{"formula": "orthorhombic Ga₂MgO₄", "sg": "Cmcm", "xc": "WC", "remark": "doubtful: it includes the strain energy of another functional's geometry", "E_f [eV atom⁻¹]": -2.17}
{"formula": "triclinic AuSc₃O₆", "sg": "P1̄", "xc": "MACE-MPA-0 (machine-learned potential)", "E_f [eV atom⁻¹]": -2.78}